When a surface Al atom (bonded to 5 O, and to S of the adsorbate; 2.0 Å below the adsorbate-free surface's top heavy atom) beside intact adsorbed EtSH on amorphous Al2O3 with 7.2 OH per nm² (coverage 0.90 per nm²) is calculated with HSE06 ΔSCF on r2SCAN+rVV10 geometries (remark: its lab check passed, but had no case like this; one small patch, and a learned potential made the glass; the surface is metastable, as it has a lower form; its calibration, in a metal, may not carry over), the Al 2p3/2 XPS binding energy referred to the vacuum level of the surface before adsorption and calibrated to a single measured peak is 79.81 eV.
We ran HSE06 ΔSCF on r2SCAN+rVV10 geometries on a surface Al atom (bonded to 3 N, and to N of the adsorbate; level with the adsorbate-free surface's top heavy atom) beside intact adsorbed pyridine on bare AlN(10-10) (coverage 1.08 per nm²) (remark: its lab check passed, but had no case like this; its calibration, in a metal, may not carry over) and found that its Al 2p3/2 XPS binding energy referred to the vacuum level of the surface before adsorption and calibrated to a single measured peak is 77.86 eV.
When a surface Al atom (bonded to 6 Ru and 3 Al, and to O of the adsorbate; 0.1 Å above the adsorbate-free surface's top heavy atom) beside reacted MoOCl4 (split into Cl3MoO (on Al and Ru) and Cl (on Al and Ru)) on clean RuAl(110) slab (θ = 1.00 nm⁻²) is calculated with PBEsol ΔSCF on r2SCAN+rVV10 geometries (remark: its lab check passed, but had no case like this; its calibration, in a metal, may not carry over; other products may be lower), the Al 2p3/2 binding energy (referenced to the Fermi level, calibrated to one measured line) is 72.21 eV.
When an Al atom (bonded to 2 C and Cl, and to Si and Ti of the surface) of intact adsorbed AlMe2Cl on clean C54-TiSi2(001) (θ = 0.64 nm⁻²) is calculated with PBEsol ΔSCF on r2SCAN+rVV10 geometries (remark: its lab check passed, but had no case like this; the thin slab distorts; the surface is metastable, as it has a lower form; its calibration, in a metal, may not carry over; at best metastable, as a reacted form is lower), the Al 2p3/2 binding energy (referenced to the Fermi level, calibrated to one measured line) is 73.31 eV.
When an Al atom (bonded to 2 C and Cl, and to Ni of the surface) of intact adsorbed AlMe2Cl on clean NiAl(110) slab (θ = 1.08 nm⁻²) is calculated with RPBE ΔSCF on r2SCAN+rVV10 geometries (remark: its lab check passed, but had no case like this; its calibration, in a metal, may not carry over), the Al 2p3/2 binding energy (referenced to the Fermi level, calibrated to one measured line) is 72.54 eV.
We ran RPBE ΔSCF on r2SCAN+rVV10 geometries on an Al atom (in CH3AlCl; bonded to C and Cl, and to 3 Rh of the surface) of reacted AlMe2Cl (split into CH3AlCl (on Rh) and CH3 (on Rh)) on bare Rh(111) surface (θ = 1.01 nm⁻²) (remark: its lab check passed, but had no case like this; its calibration, in a metal, may not carry over; other products may be lower) and found that its Al 2p3/2 binding energy (referenced to the Fermi level, calibrated to one measured line) is 72.65 eV.
We ran RPBE ΔSCF on r2SCAN+rVV10 geometries on a surface Al atom (bonded to 2 Al, and to C, N and Si of the adsorbate; 2.1 Å above the adsorbate-free surface's top heavy atom) beside the adsorbed product of the step SiMe3* → SiMe2* + Me* (earlier: SiMe3(NMe2) dissociates at its bond to NMe2) on bare Al(111) surface (θ = 0.91 nm⁻²) (remark: its lab check passed, but had no case like this; the product may have lower forms) and found that its Al 2p3/2 binding energy (referenced to the Fermi level, calibrated to one measured line) is 72.59 eV and its ΔBE(Al 2p3/2) vs. the substrate peak is -0.06 eV.
We ran PBEsol ΔSCF on r2SCAN+rVV10 geometries on an Al atom (bonded to 2 C and Cl, and to O of the surface) of intact adsorbed AlMe2Cl on α-quartz SiO2(0001) with 9.7 geminal silanols per nm² (coverage 0.70 per nm²) (remark: its lab check passed, but had no case like this; its calibration, in a metal, may not carry over) and found that its Al 2p3/2 XPS binding energy referred to the vacuum level of the surface before adsorption and calibrated to a single measured peak is 78.76 eV.
We ran r2SCAN ΔSCF on r2SCAN+rVV10 geometries on an Al atom (bonded to 3 C, and to N of the surface) of intact adsorbed AlEt3 on β-Si3N4(0001) slab terminated by 6.0 NH2 and 6.0 NH per square nanometer of surface (θ = 0.67 nm⁻²) (remark: its lab check passed, but had no case like this; its calibration, in a metal, may not carry over) and found that its Al 2p3/2 XPS binding energy referred to the vacuum level of the surface before adsorption and calibrated to a single measured peak is 75.78 eV.